Calculated properties

Q: What does GGA-PBEsol give for InGa3Al2N6 (P3m1)?
A: The directionally averaged hole effective mass (harmonic mean) is 0.696 m_e.

Task: estimate the GGA-PBE result for a nanosheet of GeBi₂SeTe₃.
Answer: directionally averaged hole effective mass (harmonic mean) 0.798 m_e

Task: estimate the revPBE+D3(BJ) result for orthorhombic Ga₂Al₃P₂As₃ (Imm2).
Answer: directionally averaged hole effective mass (harmonic mean) 0.241 m_e

Q: What does PBE+D3(BJ) give for tetragonal In₇AlP₈ (P-42m)?
A: The directionally averaged hole effective mass (harmonic mean) is 0.177 m_e.

Task: estimate the GGA-PBEsol result for trigonal Li₂CaMgAsPO₈ (P3) (remark: doubtful).
Answer: directionally averaged hole effective mass (harmonic mean) 6.748 m_e

Task: estimate the GGA-PBEsol result for rhombohedral Mg₂Ge₂N₃Cl₃ (R3) (+3.6% biaxial strain in the (10-10) plane, other dimensions held) (remark: doubtful).
Answer: directionally averaged hole effective mass (harmonic mean) 0.948 m_e and E_strained − E_unstrained 19.86 meV atom⁻¹

Q: What does GGA-PBE give for Sr2TiSnO6 (I4/m) (remark: doubtful)?
A: The directionally averaged hole effective mass (harmonic mean) is 1.711 m_e.

Q: What does GGA-PBEsol give for rhombohedral ScNaF₄ (R-3m) (+0.8% uniaxial strain along [0001]) (remark: doubtful)?
A: The directionally averaged hole effective mass (harmonic mean) is 2.634 m_e.

Q: What does rSCAN give for cubic NbMnCoAl (F-43m) (remark: doubtful)?
A: The directionally averaged hole effective mass (harmonic mean) is 0.330 m_e.

Task: estimate the SCAN result for rhombohedral K₄ZnP₂ (R-3m) (+3% shear strain between [0001] and [1-100]) (remark: doubtful).
Answer: directionally averaged hole effective mass (harmonic mean) 2.730 m_e

Task: estimate the PBE+D3(BJ) result for BiSbSe2Te (R3m).
Answer: directionally averaged hole effective mass (harmonic mean) 0.127 m_e, Hill shear modulus 24.62 GPa, Hill-averaged Young's modulus 61.21 GPa, C11 83.60 GPa and C12 24.10 GPa

Q: What does GGA-PBEsol give for cubic KAgSnF₆ (F-43m) (remark: doubtful)?
A: The directionally averaged hole effective mass (harmonic mean) is 2.343 m_e.

Q: What does GGA-PBE give for monoclinic titanium orthosilicate (P2) (+3% biaxial strain in the (010) plane, other dimensions held) (remark: doubtful)?
A: The directionally averaged hole effective mass (harmonic mean) is 2.442 m_e and the E_strained − E_unstrained is 12.03 meV atom⁻¹.

Q: What does GGA-PBEsol give for tetragonal LaBiAl₂O₆ (I-42m) (-1.5% uniaxial strain along [001], other dimensions held) (remark: doubtful)?
A: The directionally averaged hole effective mass (harmonic mean) is 1.266 m_e.

Task: estimate the GLLB-SC result for a nanosheet of aluminum nitride.
Answer: directionally averaged hole effective mass (harmonic mean) 2.046 m_e

Q: What does r2SCAN meta-GGA give for a nanosheet of Bi₂InSbSe₆?
A: The directionally averaged hole effective mass (harmonic mean) is 0.685 m_e.

Task: estimate the GGA-PBE result for trigonal AlGaAs₂ (P3m1).
Answer: directionally averaged hole effective mass (harmonic mean) 0.143 m_e

Task: estimate the PBE+U result for monoclinic HfTi₃O₈ (P2/m) (-1.5% biaxial strain in the (100) plane, other dimensions held).
Answer: directionally averaged hole effective mass (harmonic mean) 2.116 m_e

Task: estimate the GGA-PBEsol result for Cs2MnS2 (Ibam) (remark: doubtful).
Answer: directionally averaged hole effective mass (harmonic mean) 2.301 m_e

Q: What does GGA-PBEsol give for BaSnHf2O6 (Pmm2) (+1.6% biaxial strain in the (001) plane) (remark: doubtful)?
A: The directionally averaged hole effective mass (harmonic mean) is 1.260 m_e.

Q: What does GGA-PBE give for monoclinic HfZr₃S₈ (Pm) (remark: doubtful)?
A: The directionally averaged hole effective mass (harmonic mean) is 0.576 m_e.

Task: estimate the GGA-PBEsol result for rhombohedral GaAl₃As₃P (R3m).
Answer: directionally averaged hole effective mass (harmonic mean) 0.207 m_e, Hill shear modulus 41.96 GPa, Hill-averaged Young's modulus 106.1 GPa, C11 139.4 GPa and C12 47.54 GPa

Q: What does GGA-PBE give for rhombohedral In₂GaAlP₄ (R3m) (+2.4% uniaxial strain along [11-20])?
A: The directionally averaged hole effective mass (harmonic mean) is 0.184 m_e, the E_strained − E_unstrained is 4.014 meV atom⁻¹ and the uniaxial stress (tension positive) is 2.279 GPa.

Q: What does GGA-PBEsol give for CdScAlO4 (R3m) (remark: doubtful)?
A: The directionally averaged hole effective mass (harmonic mean) is 1.873 m_e.